r2SCAN meta-GGA gives BaSn2 (P-3m1) a LSPR quality factor −ε′/ε″ (λ = 555 nm) of 0.00, a reflectance at 555 nm of 48 %, a daylight transmittance at a film thickness of 10 nm of 21 % and an absolute reflectance anisotropy between polarizations at 555 nm of 8 points.
r2SCAN+rVV10 predicts that Sr2Bi (I4/mmm) has a LSPR quality factor −ε′/ε″ (λ = 555 nm) of 0.00, a reflectance at 555 nm of 36 %, a daylight transmittance at a film thickness of 10 nm of 44 % and an absolute reflectance anisotropy between polarizations at 555 nm of 1 points.
r2SCAN meta-GGA predicts that GaCa (Pm$\bar{3}$m) has a LSPR quality factor −ε′/ε″ (λ = 555 nm) of 1.21, a reflectance at 555 nm of 69 %, a daylight transmittance at a film thickness of 10 nm of 41 %, an absolute reflectance anisotropy between polarizations at 555 nm of 0 points and a principal plasma energy ratio ħω_p,mid/ħω_p,max of 1.